Computed values

rhombohedral CsK4CuSb2 (space group R-3m), 121Sb Mössbauer spectroscopy by r2SCAN+rVV10 -> isomer shift against InSb (Sb) 1.24 mm/s, quadrupole coupling (Sb) -0.50 mm/s, field gradient Vzz (Sb) 1.15 ×10²¹ V/m², field gradient's asymmetry (Sb) 0.00